Simulation summary

| crystal | space group | case | method | remark | result |
|---|---|---|---|---|---|
| FrAgCu2S2 | C2/m | - | BEEF-vdW | - | hole effective mass mh* harmonically averaged over directions 0.896 m₀ |
| CdZnTe2 | P-4m2 | +3% uniaxial strain along [110] | DFT-PBEsol | - | hole effective mass mh* harmonically averaged over directions 0.151 m₀; median optical transition energy 4.059 eV; E_strain 2.730 meV per atom; uniaxial stress (+ tensile, − compressive) 1.013 GPa |
| B2S2O9 | C2 | at 6 GPa | r²SCAN+D3(BJ) | - | hole effective mass mh* harmonically averaged over directions 2.242 m₀ |
| CsRbMgI4 | Cmcm | - | vdW-DF2 | - | hole effective mass mh* harmonically averaged over directions 1.214 m₀; total energy with respect to the I4mm-ordered phase 0.650 meV per atom |
| SrPb2SnTe4 | P4/mmm | +0.75% shear strain between [110] and [001] | DFT (r2SCAN) | - | hole effective mass mh* harmonically averaged over directions 0.174 m₀; E_strain 0.082 meV per atom; shear stress 0.098 GPa |
| NiSiS | Pca2_1 | on the lattice of PtSiS | DFT (r2SCAN) | - | hole effective mass mh* harmonically averaged over directions 0.416 m₀ |
| YAgSe2 | C2/m | -1.5% biaxial strain in the (100) plane | DFT-PBEsol | - | hole effective mass mh* harmonically averaged over directions 0.314 m₀; E_strain 3.498 meV per atom; direction-averaged in-plane stress σip (positive for tension) -1.389 GPa |
| Rb3NaAg2Bi2 | Pm | - | optB88-vdW | doubtful | hole effective mass mh* harmonically averaged over directions 1.823 m₀ |